First-principles data

Ni₃Si (space group Pm-3m, no. 221), Fe diffusion by exchange with a vacancy, substitutional on the Ni site, paired with V_Ni by RPBE on r²SCAN geometries (remark: not checked against measurements) -> E_b(solute–vacancy), with E_b > 0 for attraction 0.01 eV
AlSc (space group Pm-3m, no. 221), Ge diffusion by exchange with a vacancy, substitutional on the Al site, paired with V_Al by PBEsol on r²SCAN geometries (remark: not checked against measurements) -> E_b(solute–vacancy), with E_b > 0 for attraction 0.30 eV